First-principles data

* TaN (#189), vacancy-mediated Ti diffusion, on the Ta sublattice, in a pair with one Ta vacancy: RPBE on r2SCAN geometries (remark: not checked against measurements; activation energies built on it missed their lab check) migration barrier within the (001) plane 3.65 eV, upper bound on the barrier to 3D long-range migration, Em 3.67 eV, highest transition-state energy among the impurity hops, referenced to the ground-state impurity–vacancy complex 2.60 eV
* a-In–Ga–Zn–O with cation ratio In:Ga:Zn = 2:1:2, O atom (bonded to 2 In, 1 Ga and 1 Zn; 3.70 Å from the defect) at interstitial H (charge +1; as a hydroxyl; nearest metals Zn at 2.5 Å, In at 2.6 Å, In at 2.7 Å, Zn at 2.9 Å and In at 3.1 Å): r²SCAN (remark: such values missed their lab check; a learned potential made the glass) ¹⁷O quadrupolar coupling constant C_Q -2.40 MHz, electric-field-gradient (EFG) asymmetry η 0.44
* 2H-AlN, Sc–Li defect pair (Sc_Al–Li_Al), charge 0, spin 1, about Cs symmetry, nucleus: Al with 4 N at 1.87 to 1.89 Å, 1.89 Å from the atom with the most spin, mean of 2 alike: HSE06 (remark: the isotropic part lacks core polarization) isotropic ²⁷Al HFCC -13.0 MHz, ²⁷Al dipolar hyperfine coupling b (A∥ = a_iso + 2b) 0.59 MHz
* amorphous Ga-Zn mixed oxide with a molar Ga-to-Zn ratio of 1:1, Ga atom (bonded to 4 O; 3.94 Å from the defect) at an O vacancy (charge 0; the missing O was bonded to 1 Ga and 3 Zn; nearest metals Zn at 1.4 Å, Zn at 1.8 Å, Zn at 2.1 Å, Ga at 2.2 Å and Ga at 3.5 Å): r²SCAN (remark: such values missed their lab check; a learned potential made the glass) ⁷¹Ga QCC (C_Q) -14.4 MHz, electric-field-gradient (EFG) asymmetry η 0.78
* amorphous Ga-Zn mixed oxide with a molar Ga-to-Zn ratio of 1:2, Zn atom (bonded to 4 O; 2.36 Å from the defect) at interstitial H (charge +1; as a hydroxyl; nearest metals Zn at 2.4 Å, Zn at 2.4 Å, Zn at 2.4 Å, Ga at 2.6 Å and Zn at 2.8 Å): r²SCAN (remark: such values missed their lab check; a learned potential made the glass; includes a lasting rearrangement of the glass) electric quadrupole interaction constant C_Q(⁶⁷Zn) 32.8 MHz, electric-field-gradient (EFG) asymmetry η 0.17
* adsorbate-free β-phase Ga2O3(010), ordered monolayer of the alcohol C8H18O (R-OH → RO* + H*, R = octyl, H* on a surface anion): optB88-vdW on rev-vdW-DF2 geometries (remark: this kind of calculation missed its lab check; at one density or more, includes a rearrangement of the surface) packing density with the lowest energy per molecule among 1.46, 2.91 and 4.37 1.46 molecules/nm²
* amorphous In-Ga mixed oxide with a molar In-to-Ga ratio of 1:2, O atom (neighbours Ga at 1.84 Å (which has 5 O), Ga at 1.88 Å (5 O), In at 2.04 Å (5 O)), quenched, defect-free, sample ID 1, 1 eV broadening applied, energy calibrant: measured ZnO peak: r2SCAN with half a core hole (remark: not checked against measurements; a learned potential made the glass) oxygen K-edge photoabsorption cross section at peak 1 of 3 0.56 Mb, σ_abs at O K-edge peak 2 of 3 1.43 Mb, σ_peak (O K-edge XAS, peak 3 of 3) 0.43 Mb
* initially bare Au(100), after adsorbing 3.0 S per nm², 1.34 nm² cell: r2SCAN+rVV10 (remark: from a provisional projection) mean ICOHP in the starting surface of the gold–gold back bonds that remain intact, surface Au subsequently bonded to 1 added S -0.71 eV, average back-bond ICOHP to Au after surface modification (unbroken bonds, surface Au with 1 added S) -0.65 eV